formula, system, method, remark, ¹⁷O quadrupole coupling C_Q (eQV_zz/h) [MHz]
InGaZnO4 in a low-density amorphous state at 5.53 g/cm³, "O atom (bonded to 2 Ga and 1 Zn; 3.20 Å from the defect) at an O vacancy holding one H (charge -1; as H on metal; the missing O was bonded to 4 In; nearest metals In at 1.9 Å, In at 2.0 Å, In at 2.5 Å, In at 2.7 Å and Ga at 3.6 Å)", LAK on r2SCAN geometries, "such values missed their lab check; a learned potential made the glass; metals trap two of the electrons, and in HSE06 such forms are almost never as stable as charge +1; includes a lasting rearrangement of the glass", 4.43